HISS gives Zn_In in intermetallic Au3InBi2 (#12) (substituted fraction x = 1/6) (remark: doubtful) a DOS near E_F (about ±0.4 eV) of 0.277 states/eV per atom.
LDA predicts that V_Ca⁰ in a sheet of strontium calcium iodide Sr2CaI6 (45-atom host supercell) has a net spin magnetisation per cell of 2 μB and a maximum site-projected spin moment of 0.486 μB.
r2SCAN predicts that a (110)-oriented surface of monoclinic V6C5 (#12) (4.2-Å-thick slab) has a mean nearest-neighbour (NN) spacing of 1.913 Å, a film thickness t from the outermost nuclear positions of 3.199 Å and a separation of the closest pair of atoms of 1.868 Å.
r2SCAN gives In6NSb2PAs2 (#8) a volume per atom of 27.4 Å³ per atom.